{"formula": "Rh-Co-Pt compound RhCo2Pt3", "sg": "P4/mmm", "xc": "DFT (PBE)", "density of states N(E) averaged over approximately EF ± 0.2 eV [states/eV per atom]": 1.339, "spin polarisation near the Fermi level [%]": -17.47, "maximum spin magnetic moment on a single atom [μ_B]": 1.977}
{"formula": "lithium aluminum gallium carbide (Li2AlGaC2)", "sg": "P-4m2", "xc": "DFT (PBEsol)", "calculated band gap [eV]": 0.8}